Simulation summary

formula & symmetry & system & functional & remark & result \\
\hline
SnSiO4 & P2 & - & r2SCAN meta-GGA & - & harmonic mean of the directional hole effective masses 5.633 mₑ \\
AlGa2N3 & P3m1 & P3m1 ordering, 17% unlike pairs & WC & doubtful: it includes the strain energy of another functional's geometry & formation energy -0.81 eV per atom \\
CuMn2BiSe4 & Cm & -1% uniaxial strain along [010] & DFT (PBEsol) & - & net magnetization 0.00 Bohr magnetons per atom \\
Ti2Hf4CN5 & P-3m1 & - & r2SCAN meta-GGA & - & DOS near E_F (about ±0.4 eV) 0.274 states/eV per atom \\
ordered Ge0.5Si0.5O2 & Cmmm & - & WC & without LO-TO splitting & top zone-centre optical mode 869 cm⁻¹ \\
ordered HfGa0.5Al0.5 & Cmmm & under biaxial strain of +2% in the (010) plane, other dimensions fixed & DFT (PBE) & - & average distance from each atom to its closest neighbor 2.990 Å; shortest Ga–neighbor distance in the first coordination shell 2.990 Å; maximum first-shell Ga–neighbour separation r_max 3.074 Å \\
Au3In3N2Sb2 & P4mm & - & PET-MAD-S 1.6 (machine-learned potential) & - & mean atomic volume 20.7 Å3/atom \\
Ni11Fe4Mn & Cm & - & DFT (PBE) & - & mean atomic volume 11.3 Å3/atom \\